r2SCAN+rVV10 predicts that the band of the Si-O stretch of OH bonded to Si (mixed with the motion of the slab's own bonds; one mode per cell) at the reacting site after the step O-H* + GaMe3 → O-GaMe2* + CH4 on α-cristobalite SiO2(101) with 4.9 single silanols per nm² (1.6 nm² cell) (remark: not checked against measurements; the product may have lower forms) has an IR intensity per cell with the field normal to the surface of 74 km/mol.
PBEsol gives the band of the rock of NH2 bonded to Al (mixed with the Al-N stretch of NH2 bonded to Al; 6 modes per cell) at the reacting site before the step N-H* + MoO2Cl2 → N-MoO2Cl* + HCl on NH₂/H-terminated AlN(101̄0) (one NH₂ on each surface Al, one H on each surface N) (cell area 0.9 nm²) (remark: not checked against measurements; rough, from few k-points) a total in-plane IR intensity per cell (both components added) of 440 km/mol.
rev-vdW-DF2 predicts that the band of the Si-Si stretch of SiH2 bonded to two Si (mixed with the Si-Si stretch of SiH3 bonded to Si; motion of the slab's own bonds; one mode per cell) at the reacting site after the step Si2H6(g) → Si2H5* + H* (at the two atoms of one dimer (bare Si and bare Si)) on H/Si(001)-(2×1) (fully covered apart from the reacting sites) (cell area 2.4 nm²) (remark: not checked against measurements; the product may have lower forms) has an IR intensity per cell with the field normal to the surface of 0.2 km/mol.
PBEsol predicts that the band of the bend of NH bonded to two Si (mixed with the antisymmetric Si-N stretch of NH bonded to two Si; 9 modes per cell) on β-Si3N4(0001) with 6.0 F and 6.0 NH per nm² (cell area 1.5 nm²) (remark: not checked against measurements) has an IR intensity per cell with the field normal to the surface of 170 km/mol.
PBEsol predicts that the band of the skeletal bend at C bonded to three C (2 modes per cell) at the reacting site after the step O-H* + Hf(MeCp)2Me(OMe) → O-Hf(MeCp)2(OMe)* + CH4 on hydroxylated α-Al2O3(0001), with 15.3 bridging OH per nm² (1.4 nm² cell) (remark: not checked against measurements; the product may have lower forms) has an IR intensity per cell with the field normal to the surface of 9.3 km/mol.
PBEsol gives the band of the torsion of OH bonded to Hf (mixed with the Hf-O stretch of OH bonded to Hf; one mode per cell) at the reacting site before the step O-H* + SiMe3(NMe2) → O-SiMe3* + HNMe2 on hydroxylated monoclinic HfO₂(1̄11) slab carrying 2.3 bridging and 2.3 terminal OH groups per square nanometer (cell area 1.3 nm²) (remark: not checked against measurements) an IR intensity per cell with the field normal to the surface of 41 km/mol.
rev-vdW-DF2 predicts that the band of the symmetric C-H stretch of CH3 bonded to Si (3 modes per cell) at the reacting site after the step O-H* + SiMe3(NMe2) → O-SiMe3* + HNMe2 on 4H-SiC(0001):OH (1 OH per top Si) (cell area 1.0 nm²) (remark: not checked against measurements; an idealized termination; the product may have lower forms) has an IR intensity per cell with the field normal to the surface of 9.4 km/mol.